Relaxed structures from a DFT study of Co on Si's site at the perfect 60° dislocation in Si (Fd-3m)

They can include metastable forms and reference structures, such as a clean host or a free molecule. Learned potentials proposed many of the starting structures, and made any amorphous part.

The defect in the dipole's cell (CoSi575, net moment 1 μB), relaxed in r2SCAN:
576
Lattice="18.2425 -18.9558 -1.0481 21.6862 18.9558 0.6063 0 0 15.3992" pbc="T T T"
Si 17.63 -2.763 -0.057
Si 23.809 -0.422 -0.147
Si 25.934 0.432 -0.13
Si 19.807 -16.2 -0.004
Si 15.408 -15.434 0.023
Si 22.096 -15.4 0.014
Si 20.045 -6.727 0.05
Si 15.48 -3.6 0.005
Si 22.106 -3.569 -0.025
Si 24.313 -2.749 0.004
Si 15.611 -13.086 0.112
Si 22.267 -13.032 0.065
Si 17.823 -12.256 0.074
Si 24.544 -12.268 0.11
Si 17.879 -9.896 0.097
Si 24.593 -9.872 0.109
Si 20.092 -9.09 0.077
Si 13.496 -6.838 0.137
Si 26.848 -6.641 0.131
Si 15.639 -5.954 0.082
Si 22.257 -5.931 0.054
Si 11.299 -3.183 0.138
Si 13.529 -9.157 0.163
Si 26.851 -9.07 0.172
Si 29.099 -5.748 0.196
Si 29.106 -3.289 0.159
Si 11.329 -9.891 0.326
Si 10.895 -0.933 0.328
Si 31.54 -2.624 0.352
Si 32.212 -0.311 0.442
Si 9.126 -6.153 0.468
Si 38.785 -0.426 0.501
Si 34.482 0.399 0.504
Si 6.913 -6.801 0.586
Si 9.144 -3.865 0.578
Si 4.991 -2.745 0.748
Si 34.847 2.746 0.659
Si 30.729 3.826 0.86
Si 33.002 6.758 0.86
Si 5.432 -0.409 0.963
Si 7.709 0.311 1.035
Si 1.136 0.412 0.963
Si 30.786 6.113 0.97
Si 8.399 2.621 1.133
Si 28.598 9.845 1.112
Si 29.051 0.88 1.308
Si 28.582 3.123 1.334
Si 10.848 3.291 1.347
Si 10.844 5.744 1.301
Si 26.475 6.718 1.255
Si 13.09 9.061 1.322
Si 26.419 9.061 1.26
Si 24.305 13.065 1.339
Si 17.684 5.91 1.442
Si 24.303 5.926 1.406
Si 13.099 6.634 1.367
Si 19.895 6.707 1.44
Si 19.842 9.071 1.404
Si 15.347 9.861 1.379
Si 22.052 9.876 1.377
Si 22.099 12.235 1.392
Si 15.392 12.256 1.373
Si 17.667 13.019 1.412
Si 24.459 15.417 1.41
Si 15.634 2.725 1.505
Si 17.844 3.545 1.529
Si 24.449 3.581 1.542
Si 17.83 15.388 1.457
Si 20.116 16.186 1.468
Si 22.307 2.74 1.571
Si 13.98 -0.458 1.677
Si 20.536 -0.418 1.746
Si 16.12 0.387 1.672
Si 27.161 -0.313 1.816
Si 22.709 0.398 1.764
Si 16.474 -16.234 1.93
Si 18.723 -15.401 1.923
Si 18.758 -3.571 1.885
Si 14.38 -2.809 1.925
Si 20.942 -2.765 1.879
Si 18.914 -13.041 1.988
Si 21.156 -12.241 1.989
Si 21.212 -9.873 2.002
Si 16.79 -9.1 2.029
Si 23.452 -9.084 2.024
Si 16.736 -6.746 2.008
Si 23.417 -6.705 1.991
Si 18.921 -5.931 1.967
Si 25.652 -5.89 2.033
Si 12.367 -3.907 2.042
Si 25.541 -3.507 1.96
Si 27.781 -2.62 2.025
Si 14.565 -12.263 2.051
Si 14.605 -9.927 2.083
Si 27.974 -9.919 2.116
Si 30.231 -6.616 2.143
Si 12.435 -6.19 2.115
Si 32.522 -5.879 2.246
Si 10.234 -9.164 2.29
Si 32.642 -3.491 2.28
Si 34.987 -2.759 2.341
Si 31.199 0.695 2.303
Si 10.23 -6.864 2.356
Si 35.49 -0.425 2.424
Si 37.757 0.38 2.443
Si 5.868 -5.97 2.533
Si 8.128 -2.955 2.538
Si 5.941 -3.642 2.636
Si 33.936 3.616 2.643
Si 31.736 2.94 2.716
Si 10.849 -0.896 2.774
Si 34.046 5.944 2.753
Si 2.182 -0.396 2.889
Si 4.471 0.408 2.929
Si 29.71 6.827 2.949
Si 8.569 -0.671 2.954
Si 4.941 2.745 2.988
Si 29.696 9.129 3.017
Si 7.293 3.467 3.058
Si 7.416 5.858 3.093
Si 27.545 6.046 3.22
Si 9.708 6.6 3.201
Si 11.964 9.904 3.227
Si 25.327 9.899 3.183
Si 25.355 12.235 3.233
Si 12.16 2.626 3.33
Si 14.293 5.877 3.315
Si 23.2 6.727 3.327
Si 16.488 9.07 3.314
Si 23.144 9.079 3.294
Si 18.727 9.857 3.33
Si 18.776 12.226 3.335
Si 21.016 13.027 3.328
Si 14.413 3.494 3.399
Si 27.624 3.729 3.361
Si 21.016 5.913 3.372
Si 16.53 6.689 3.356
Si 21.189 15.389 3.383
Si 23.432 16.221 3.362
Si 12.695 0.305 3.505
Si 18.999 2.747 3.484
Si 25.548 2.794 3.48
Si 21.179 3.556 3.475
Si 17.226 -0.424 3.642
Si 19.388 0.399 3.643
Si 23.913 -0.396 3.714
Si 26.073 0.481 3.734
Si 19.791 -16.196 3.844
Si 22.109 -3.558 3.826
Si 17.639 -2.767 3.801
Si 15.455 -15.433 3.881
Si 22.082 -15.395 3.862
Si 22.26 -13.03 3.914
Si 17.832 -12.254 3.925
Si 17.884 -9.893 3.947
Si 20.096 -9.087 3.927
Si 20.048 -6.722 3.898
Si 15.641 -5.956 3.938
Si 22.262 -5.925 3.903
Si 15.491 -3.601 3.852
Si 11.225 -2.997 3.853
Si 24.323 -2.743 3.855
Si 15.621 -13.079 3.956
Si 24.538 -12.268 3.958
Si 24.588 -9.876 3.959
Si 13.542 -9.182 4.043
Si 26.846 -9.078 4.022
Si 13.513 -6.871 4.042
Si 26.839 -6.653 3.98
Si 29.091 -5.766 4.043
Si 29.081 -3.317 3.998
Si 11.337 -9.904 4.181
Si 31.509 -2.648 4.192
Si 32.081 -0.319 4.227
Si 9.139 -6.094 4.308
Si 34.412 0.404 4.326
Si 6.925 -6.752 4.431
Si 9.139 -3.796 4.405
Si 38.796 -0.428 4.357
Si 34.917 2.732 4.532
Si 5.016 -2.748 4.609
Si 30.799 3.786 4.726
Si 33.013 6.744 4.716
Si 5.531 -0.422 4.85
Si 1.123 0.416 4.809
Si 30.8 6.084 4.833
Si 7.877 0.29 4.97
Si 8.43 2.627 4.991
Si 28.601 9.896 4.964
Si 26.422 6.871 5.102
Si 26.395 9.177 5.109
Si 10.86 3.299 5.204
Si 10.849 5.749 5.155
Si 13.102 6.637 5.218
Si 13.091 9.062 5.172
Si 15.349 9.859 5.23
Si 22.058 9.874 5.229
Si 22.103 12.236 5.244
Si 15.396 12.252 5.226
Si 24.315 13.054 5.185
Si 28.724 2.973 5.282
Si 17.687 5.908 5.297
Si 24.301 5.945 5.253
Si 19.901 6.704 5.296
Si 19.846 9.07 5.257
Si 17.669 13.016 5.262
Si 17.835 15.383 5.307
Si 24.475 15.412 5.265
Si 20.116 16.185 5.317
Si 15.635 2.729 5.364
Si 22.308 2.755 5.419
Si 17.857 3.542 5.398
Si 24.449 3.593 5.39
Si 13.851 -0.498 5.502
Si 16.02 0.379 5.511
Si 20.554 -0.414 5.579
Si 22.715 0.411 5.583
Si 18.765 -3.57 5.74
Si 20.948 -2.761 5.731
Si 27.241 -0.324 5.713
Si 16.481 -16.233 5.803
Si 18.728 -15.404 5.788
Si 18.913 -13.044 5.845
Si 21.155 -12.242 5.844
Si 23.415 -6.706 5.843
Si 18.931 -5.929 5.82
Si 12.297 -3.733 5.807
Si 25.542 -3.51 5.812
Si 14.385 -2.807 5.765
Si 14.59 -12.274 5.908
Si 14.628 -9.948 5.944
Si 21.211 -9.874 5.856
Si 16.8 -9.095 5.881
Si 23.451 -9.086 5.876
Si 16.748 -6.74 5.86
Si 12.391 -6.058 5.931
Si 25.65 -5.892 5.885
Si 27.789 -2.642 5.876
Si 27.974 -9.917 5.967
Si 30.231 -6.615 5.994
Si 10.244 -9.138 6.128
Si 32.521 -5.876 6.093
Si 32.642 -3.487 6.124
Si 10.225 -6.836 6.195
Si 34.987 -2.759 6.186
Si 35.463 -0.422 6.248
Si 31.369 0.651 6.224
Si 37.746 0.382 6.282
Si 5.884 -5.949 6.392
Si 8.19 -2.946 6.413
Si 29.09 0.889 6.399
Si 5.984 -3.62 6.502
Si 34.008 3.626 6.505
Si 31.829 2.937 6.577
Si 34.071 5.952 6.61
Si 2.161 -0.398 6.72
Si 4.432 0.415 6.74
Si 4.936 2.748 6.828
Si 29.716 6.86 6.783
Si 8.771 -0.722 6.912
Si 7.29 3.479 6.897
Si 7.414 5.866 6.938
Si 29.705 9.159 6.855
Si 27.511 6.192 7.018
Si 9.706 6.604 7.05
Si 27.582 3.912 7.064
Si 11.964 9.906 7.078
Si 25.326 9.931 7.065
Si 25.363 12.262 7.101
Si 12.158 2.596 7.186
Si 14.402 3.486 7.25
Si 14.289 5.871 7.167
Si 21.032 5.916 7.231
Si 16.526 6.687 7.206
Si 23.215 6.728 7.187
Si 16.486 9.068 7.165
Si 23.152 9.084 7.152
Si 18.725 9.857 7.179
Si 18.774 12.225 7.186
Si 21.014 13.026 7.177
Si 21.182 15.386 7.232
Si 23.421 16.216 7.203
Si 25.589 2.802 7.31
Si 12.758 0.282 7.43
Si 19.047 2.755 7.353
Si 21.248 3.561 7.362
Si 17.234 -0.412 7.461
Si 23.833 -0.397 7.546
Si 19.414 0.404 7.479
Si 25.971 0.448 7.547
Si 17.636 -2.756 7.646
Si 19.805 -16.203 7.702
Si 22.095 -15.403 7.717
Si 15.486 -3.592 7.708
Si 22.112 -3.556 7.677
Si 24.321 -2.735 7.702
Si 15.449 -15.436 7.76
Si 15.622 -13.085 7.823
Si 22.266 -13.034 7.767
Si 17.83 -12.253 7.781
Si 24.542 -12.271 7.812
Si 17.883 -9.892 7.802
Si 24.591 -9.875 7.811
Si 20.096 -9.085 7.781
Si 13.504 -6.828 7.837
Si 20.049 -6.721 7.753
Si 26.844 -6.647 7.831
Si 15.646 -5.946 7.784
Si 22.262 -5.923 7.755
Si 11.303 -3.173 7.839
Si 13.542 -9.146 7.862
Si 26.849 -9.074 7.873
Si 29.097 -5.757 7.896
Si 29.099 -3.303 7.852
Si 11.343 -9.873 8.024
Si 31.539 -2.639 8.047
Si 10.895 -0.925 8.029
Si 32.221 -0.332 8.142
Si 9.133 -6.135 8.171
Si 38.785 -0.425 8.211
Si 34.491 0.393 8.21
Si 6.917 -6.769 8.287
Si 9.148 -3.851 8.28
Si 4.991 -2.745 8.447
Si 34.907 2.731 8.422
Si 30.833 3.849 8.526
Si 33.025 6.777 8.556
Si 5.431 -0.409 8.662
Si 7.708 0.311 8.734
Si 1.137 0.408 8.668
Si 30.811 6.138 8.669
Si 29.045 0.946 8.846
Si 8.395 2.621 8.831
Si 28.603 9.885 8.816
Si 28.671 3.207 8.947
Si 10.844 3.291 9.045
Si 10.842 5.745 9
Si 26.439 6.862 8.98
Si 13.089 9.062 9.023
Si 26.402 9.17 8.981
Si 24.306 13.065 9.044
Si 17.687 5.913 9.144
Si 24.325 5.94 9.117
Si 13.097 6.635 9.067
Si 19.899 6.709 9.143
Si 19.843 9.073 9.105
Si 15.347 9.861 9.08
Si 22.054 9.878 9.079
Si 22.099 12.237 9.093
Si 15.393 12.256 9.076
Si 17.668 13.02 9.113
Si 24.459 15.417 9.112
Si 15.636 2.728 9.207
Si 17.847 3.548 9.234
Si 17.831 15.389 9.16
Si 20.117 16.187 9.17
Si 22.435 2.771 9.317
Si 24.628 3.603 9.303
Si 13.982 -0.453 9.379
Si 16.121 0.391 9.374
Si 20.567 -0.398 9.451
Si 27.207 -0.274 9.489
Si 22.752 0.42 9.472
Si 18.736 -15.401 9.639
Si 18.769 -3.56 9.587
Si 14.383 -2.802 9.627
Si 20.956 -2.748 9.582
Si 16.493 -16.237 9.663
Si 18.919 -13.04 9.694
Si 21.16 -12.237 9.693
Si 21.217 -9.868 9.705
Si 16.788 -9.098 9.732
Si 23.457 -9.076 9.726
Si 16.739 -6.743 9.71
Si 23.425 -6.694 9.692
Si 18.926 -5.923 9.67
Si 25.66 -5.874 9.733
Si 12.371 -3.898 9.743
Si 25.557 -3.485 9.658
Si 27.798 -2.594 9.716
Si 14.559 -12.266 9.755
Si 14.602 -9.929 9.787
Si 27.974 -9.918 9.817
Si 30.23 -6.614 9.847
Si 12.444 -6.179 9.815
Si 32.521 -5.878 9.948
Si 31.162 0.72 9.949
Si 10.251 -9.138 9.986
Si 32.639 -3.49 9.983
Si 34.985 -2.76 10.045
Si 10.24 -6.843 10.057
Si 35.475 -0.425 10.142
Si 5.867 -5.962 10.241
Si 8.127 -2.95 10.241
Si 37.75 0.381 10.153
Si 5.94 -3.635 10.34
Si 33.893 3.612 10.363
Si 10.847 -0.895 10.475
Si 31.67 2.95 10.452
Si 34.037 5.936 10.455
Si 2.185 -0.399 10.593
Si 4.474 0.406 10.631
Si 29.745 6.892 10.642
Si 8.568 -0.668 10.655
Si 4.944 2.744 10.689
Si 29.715 9.181 10.714
Si 7.294 3.466 10.759
Si 7.417 5.858 10.793
Si 27.563 6.175 10.887
Si 9.708 6.6 10.902
Si 11.963 9.906 10.929
Si 25.319 9.924 10.923
Si 12.155 2.626 11.027
Si 27.972 3.919 11.029
Si 14.291 5.877 11.014
Si 23.205 6.728 11.034
Si 16.486 9.071 11.015
Si 23.144 9.081 10.997
Si 18.726 9.858 11.029
Si 18.776 12.227 11.035
Si 25.35 12.253 10.954
Si 21.017 13.028 11.029
Si 14.405 3.494 11.094
Si 21.021 5.916 11.075
Si 16.527 6.691 11.054
Si 21.19 15.388 11.085
Si 23.434 16.218 11.066
Si 12.692 0.306 11.205
Si 19.017 2.747 11.176
Si 21.205 3.559 11.171
Si 17.229 -0.426 11.34
Si 19.395 0.399 11.34
Si 25.848 2.866 11.314
Si 23.976 -0.347 11.42
Si 26.165 0.531 11.442
Si 22.135 -3.53 11.527
Si 17.635 -2.771 11.501
Si 19.806 -16.197 11.552
Si 15.426 -15.432 11.592
Si 22.093 -15.394 11.566
Si 22.266 -13.027 11.616
Si 17.829 -12.251 11.626
Si 17.886 -9.888 11.648
Si 20.101 -9.078 11.627
Si 20.059 -6.709 11.598
Si 15.629 -5.971 11.639
Si 22.275 -5.903 11.603
Si 15.487 -3.611 11.552
Si 11.223 -2.996 11.553
Si 24.357 -2.704 11.557
Si 15.615 -13.079 11.659
Si 24.542 -12.264 11.659
Si 24.593 -9.87 11.659
Si 13.508 -9.215 11.742
Si 26.849 -9.07 11.722
Si 13.498 -6.895 11.742
Si 26.843 -6.642 11.68
Si 29.091 -5.752 11.744
Si 29.091 -3.296 11.695
Si 11.295 -9.958 11.876
Si 31.503 -2.631 11.889
Si 32.004 -0.285 11.915
Si 9.138 -6.094 12.011
Si 34.361 0.413 12.028
Si 6.924 -6.753 12.136
Si 9.138 -3.796 12.106
Si 38.795 -0.431 12.06
Si 34.871 2.742 12.249
Si 5.016 -2.748 12.314
Si 30.324 3.627 12.329
Si 32.938 6.672 12.405
Si 1.125 0.417 12.511
Si 30.717 5.95 12.502
Si 5.533 -0.422 12.553
Si 7.879 0.289 12.673
Si 8.431 2.626 12.692
Si 28.604 9.896 12.67
Co 28.257 2.536 12.786
Si 26.45 6.833 12.839
Si 26.407 9.15 12.827
Si 10.859 3.298 12.903
Si 10.849 5.749 12.855
Si 13.101 6.637 12.918
Si 13.091 9.063 12.873
Si 15.347 9.86 12.931
Si 22.054 9.875 12.93
Si 22.101 12.236 12.945
Si 15.394 12.253 12.927
Si 24.313 13.058 12.904
Si 17.682 5.907 12.993
Si 24.312 5.946 12.956
Si 19.895 6.705 12.993
Si 19.842 9.07 12.956
Si 17.668 13.015 12.963
Si 17.833 15.381 13.009
Si 24.475 15.414 12.975
Si 20.115 16.183 13.019
Si 15.624 2.724 13.051
Si 22.34 2.758 13.101
Si 17.843 3.539 13.078
Si 24.492 3.596 13.097
Si 13.847 -0.505 13.199
Si 16.015 0.374 13.206
Si 20.564 -0.411 13.273
Si 22.73 0.414 13.279
Si 18.767 -3.571 13.437
Si 20.951 -2.759 13.428
Si 16.479 -16.232 13.495
Si 18.729 -15.401 13.484
Si 18.915 -13.04 13.542
Si 21.159 -12.236 13.542
Si 23.431 -6.685 13.542
Si 18.929 -5.93 13.518
Si 12.291 -3.746 13.506
Si 25.576 -3.46 13.515
Si 14.378 -2.816 13.463
Si 27.29 -0.214 13.455
Si 14.567 -12.278 13.602
Si 14.615 -9.954 13.641
Si 21.218 -9.865 13.553
Si 16.79 -9.099 13.578
Si 23.46 -9.071 13.574
Si 16.745 -6.744 13.558
Si 12.38 -6.074 13.63
Si 25.671 -5.859 13.585
Si 27.836 -2.567 13.581
Si 27.976 -9.914 13.666
Si 30.23 -6.609 13.694
Si 10.224 -9.17 13.826
Si 32.519 -5.867 13.792
Si 32.637 -3.474 13.823
Si 10.215 -6.862 13.892
Si 34.983 -2.755 13.884
Si 35.444 -0.416 13.938
Si 31.324 0.687 13.939
Si 37.734 0.384 13.976
Si 5.884 -5.956 14.098
Si 8.188 -2.949 14.115
Si 5.984 -3.626 14.206
Si 31.601 2.995 14.203
Si 33.846 3.643 14.165
Si 29.084 1.049 14.312
Si 34.041 5.953 14.302
Si 2.164 -0.395 14.421
Si 4.434 0.417 14.44
Si 4.944 2.749 14.53
Si 29.695 6.799 14.462
Si 29.69 9.108 14.549
Si 8.771 -0.725 14.613
Si 7.296 3.481 14.599
Si 7.417 5.868 14.638
Si 27.652 3.607 14.661
Si 27.551 5.955 14.68
Si 9.708 6.606 14.75
Si 23.149 9.082 14.847
Si 11.965 9.909 14.777
Si 25.335 9.903 14.776
Si 25.368 12.242 14.808
Si 12.158 2.592 14.885
Si 14.401 3.483 14.946
Si 14.288 5.868 14.865
Si 21.024 5.913 14.923
Si 16.523 6.685 14.904
Si 23.207 6.729 14.882
Si 16.484 9.065 14.864
Si 18.722 9.855 14.879
Si 18.773 12.223 14.885
Si 21.012 13.024 14.878
Si 21.182 15.384 14.932
Si 23.419 16.222 14.906
Si 19.015 2.748 15.025
Si 25.546 2.777 15.041
Si 21.203 3.554 15.016
Si 12.757 0.277 15.127
Si 17.227 -0.419 15.154
Si 19.405 0.399 15.168
